Simulation summary

HISS predicts that a lead substitutional on gallium ($\mathrm{Pb_{Ga}}$) in β-Ga$_{2}$O$_{3}$ (6-fold O-coordinated Ga site, mean distance 2.00 Å, total magnetic moment 1 μB for q = 0 and 0 μB for q = -1) (remark: one charge is never the lowest (negative U); the host also self-traps holes; such values missed their lab check) has a FWHM at 0 K of the luminescence from hole capture by a centre of charge -1 of 0.55 eV.

r2SCAN meta-GGA gives cleavage on the (10-10) plane of TaN (space group P$\bar{6}$2m, #189) (ε modification, fracture between planes spaced 1.50 Å, one half ending in Ta and N atoms, the other half ending in Ta atoms) (remark: r2SCAN probably overstates the clean faces' magnetism) a cleavage stress σ at an opening of 0.15 Å (unrelaxed) of 33.2 GPa, a cleavage stress σ at an opening of 0.3 Å (unrelaxed) of 50.6 GPa, a cleavage stress σ at an opening of 0.45 Å (unrelaxed) of 57.3 GPa, a cleavage stress σ at an opening of 0.51 Å (unrelaxed) of 57.8 GPa, a cleavage stress σ at an opening of 0.6 Å (unrelaxed) of 57.0 GPa and a cleavage stress σ at an opening of 0.8 Å (unrelaxed) of 50.3 GPa.

r²SCAN with HSE06 band edges predicts that a palladium substitutional on indium ($\mathrm{Pd_{In}}$) in ordered In$_{0.5}$Al$_{0.5}$P (space group P$\bar{4}$m2, #115) (remark: less sure for a partly filled d or f shell) has an E(+1/0) - E$_{VBM}$ of 0.43 eV, an E$_{CBM}$ - E(+1/0) of 1.84 eV, an E(0/-1) - E$_{VBM}$ of 0.98 eV, an E$_{CBM}$ - E(0/-1) of 1.29 eV, an E(-1/-2) - E$_{VBM}$ of 1.61 eV and an E$_{CBM}$ - E(-1/-2) of 0.66 eV.

harmonic transition-state theory on rev-vdW-DF2 predicts that HCl* → Cl* + H* on CoSi$_{2}$(111), Si termination, N precoverage 5.4 nm⁻² (slab cell with a surface area of 1.12 nm²) (remark: this method missed its lab check on clean surfaces' barriers; the surface itself rearranges; the layer rearranges into a lower form than its reference; counts from the reactant's rearranged layer; may include a further rebuilding of the surface; the layer is metastable) has a log10 of the backward rate constant in site⁻¹ s⁻¹ at 300 °C and unit coverages of 3.5.

transition-state theory with Eckart tunneling on ωB97M-V//ωB97X-D3(BJ) (ωB97X-V for some structures) predicts that the gas-phase ligand exchange Ru(acac)2(CO)2 + Al(CH3)2Cl → Ru(acac)Cl(CO)2 + Al(acac)(CH3)2 (acac: acetylacetonate) (remark: not checked against measurements; overstated, as the saddle lies below the reactants) has a log10 of the ratio of reaction rate to collision rate at 100 °C in the high-pressure limit of -1.0, a log10 of the ratio of reaction rate to collision rate at 200 °C in the high-pressure limit of -2.2, a log10 of the ratio of reaction rate to collision rate at 300 °C in the high-pressure limit of -2.9 and a log10 of the ratio of reaction rate to collision rate at 400 °C in the high-pressure limit of -3.4.

rev-vdW-DF2 predicts that the reaction SiH3CH3* → CH3* + SiH3* on Si-terminated PtSi(011) (axes b < a < c) precovered with 6.3 Cl per nm² (slab cell with a surface area of 1.58 nm²) (remark: not checked against measurements; the surface itself rearranges) has a reaction energy for separately adsorbed reactants and products of 0.39 eV.

rev-vdW-DF2 gives SiCl$_{4}$/Si-terminated Mo$_{3}$Si(110) with an C precoverage of 8.9 nm⁻² (slab cell with a surface area of 1.35 nm²) (remark: this method missed its lab check on clean surfaces; the surface itself rearranges; may include a further rebuilding of the surface) an energy of adsorption (negative = exothermic) of -0.44 eV and a shift in adsorption energy vs. the clean surface (positive if weaker) of -0.01 eV.

LAK on r²SCAN geometries gives MgZnO2 (Pmc21) with Zr on 6.25% of the Mg sites (1.3×10²¹ cm⁻³) (ordered alloy, periodic array of neutral dopants, at the undoped r2SCAN lattice, no spin-orbit coupling) (remark: not checked against measurements) an Ω$_{cell}$ × rms electron–dopant matrix element M$_{kk}$′ for k and k′ 0.74 Å⁻¹ apart at 1.26 eV from the band edge of 44 eV Å³.

binary-encounter-Bethe (BEB) theory on G0W0 levels//ωB97X-D3(BJ) predicts that gaseous BMe(OiPr) (name: isopropoxo(methyl)boron) (remark: not checked against measurements) has a total electron-impact ionization cross section Q$_{ion}$(8 eV) of 0.0811 Å², a total electron-impact ionization cross section Q$_{ion}$(10 eV) of 0.366 Å², a total electron-impact ionization cross section Q$_{ion}$(12 eV) of 0.644 Å², a total electron-impact ionization cross section Q$_{ion}$(15 eV) of 1.86 Å², a total electron-impact ionization cross section Q$_{ion}$(20 eV) of 5.27 Å² and a total electron-impact ionization cross section Q$_{ion}$(30 eV) of 10.3 Å².

RPBE//rev-vdW-DF2 predicts that the SiCl$_{4}$* → SiCl$_{3}$* + Cl* step on Si-terminated C54-TiSi$_{2}$(111) at an Cl precoverage of 10.3 nm⁻² (slab cell with a surface area of 1.36 nm²) (remark: the surface itself rearranges; the layer rearranges into a lower form than its reference; an adsorbed state may be short-lived; the layer has a lower arrangement that the search missed; the barrier may be too high, as the path starts above the reactants' lowest state; counts from the reactant's rearranged layer; the top may be too high, as its layer is in a higher form than the reactant's; may include a further rebuilding of the surface; the barrier may be too low, as DFT didn't follow the whole path; the reactant is unbound in this method, so this means little) has an activation barrier relative to the adsorbed reactant of 2.68 eV.

r²SCAN+rVV10//rev-vdW-DF2 predicts that the reaction Cu(Cp)* → Cu* + (Cp)* on Al/Cu-terminated η2-CuAl(001) (axes b < c < a) (remark: this method puts whole depositions too far uphill) has a reaction energy for separately adsorbed reactants and products of 0.45 eV.

r²SCAN with HSE06 band edges predicts that a vanadium substitutional on tantalum in anosovite-type Ta$_{3}$N$_{5}$ (Wyckoff position 8f, coordinated by 6 N at 2.09 Å on average, μ_V − μ_V(element) = -1.69 eV and μ_Ta − μ_Ta(element) = -1.68 eV) (remark: not converged with the cell's size; not checked against measurements) has a defect formation energy ΔH$_{D}$,q (q = -3, E$_{F}$ = E$_{V}$) of 7.77 eV.

r2SCAN meta-GGA gives a silicon–carbon defect pair ($\mathrm{Si_{B}}$–$\mathrm{C_{As}}$) in zinc-blende BAs (charge 0, C3v symmetry, local vibrational mode: the 2nd highest of 9, 2-fold degenerate) (remark: may lie within the host's longitudinal optical band) a proportion of the vibrational mode's kinetic energy localised on the carbon of the defect of 0.45, a fraction of the mode's kinetic energy on a B atom 1.72 Å from the defect's C atom (largest fraction among 3 such atoms) of 0.12, a fraction of the mode's kinetic energy on a B atom 1.72 Å from the defect's C atom (2nd largest fraction among 3 such atoms) of 0.12 and a 3rd largest fractional contribution to the mode kinetic energy among the 3 B neighbors 1.72 Å away from the C of the defect of 0.12.

rev-vdW-DF2 predicts that the band of the bend of OH bonded to Hf and Si (one mode per cell) at the reacting site after the step O-HfCl3* + H2Se → O-HfCl2(SeH)* + HCl (earlier: HfCl4 binds at O-H and loses Cl as HCl) on alpha-cristobalite SiO$_{2}$ (101) surface carrying 4.9 × 10¹⁴ single silanols/cm² (1.6 nm² per periodic cell) (remark: not checked against measurements; the product may have lower forms) has an infrared band strength per cell for out-of-plane polarisation of 87 km/mol.

r²SCAN+rVV10 gives a bilayer of GaSe-type Ga2SeTe (Se-Ga-Ga-Te from the bottom) sliding from AbbA BaaB to AbbA CbbC stacking (atomic planes listed from the bottom, A/B/C for anions and a/b/c for cations) (remark: not checked against measurements) a magnitude of the electrostatic potential step across a lone GaSe-type Ga2SeTe layer on this lattice of 0.357 V, a change in the vacuum-to-vacuum electric potential difference, top minus bottom of -16.9 mV, a magnitude of ΔP_2D/2 on switching (out-of-plane dipole per unit area) of 0.075 pC/m, an interlayer binding energy (in AbbA BaaB stacking) of 14.82 meV/Å², an energy barrier to sliding out of AbbA BaaB stacking of 16.04 meV per unit cell and a sliding barrier per area (out of AbbA BaaB stacking) of 1.209 meV/Å².

r²SCAN on r²SCAN+rVV10 geometries predicts that a C atom (in C5H7NiO2; bonded to 3 H and C; one of 2 alike) of the adsorbed product of the step Si-H* + Ni(acac)2 → Si-Ni(acac)* + Hacac on H-covered Si(100)-p(2×1) with all dimers doubly occupied (one H per dimer Si) (areal coverage of 0.85 per square nanometer) (remark: the product may have lower forms) has a net Bader charge of the carbon atom in the ground state of 0.02 e, an atoms-in-molecules (AIM) charge on C with the core vacancy present and its charge counted of -1.12 e and a Bader electrons gained by the adsorbate upon core-hole creation (overestimates the charge transfer) of 0.27.